Within RPBE, metastable Al-terminated θ-CuAl₂(001)/Ta-terminated WC-type TaN(0001) coincidence interface with P substituting for Cu (areal solute density 1/1.08 nm⁻², commensurate 3:15 surface cells, θ = 15°, ε(TaN) = 0.1%, -3.7%) (remark: not checked against measurements; an idealized interface, with no sites tried inside the TaN; the clean interface may be only metastable) is found to have a segregation energy from a substitutional site in bulk CuAl2 (negative if bound) (most stable site) of -1.42 eV.